DFT results

r²SCAN predicts that an O atom (bonded to 1 In, 1 Ga and 1 Zn; to 1 In, 1 Ga and 2 Zn without the defect; 3.89 Å from the defect) at an O vacancy holding one H (charge -1; as H on metal; the missing O was bonded to 1 In, 1 Ga and 2 Zn; nearest metals Zn at 1.9 Å, Zn at 2.1 Å, In at 2.7 Å, Ga at 2.7 Å and Zn at 3.1 Å) in amorphous InGaZnO₄ (a-InGaZnO₄) (remark: such values missed their lab check; a learned potential made the glass; metals trap two of the electrons, and in HSE06 such forms are almost never as stable as charge +1) has a ¹⁷O C_Q of 3.69 MHz and an EFG tensor asymmetry of 0.82.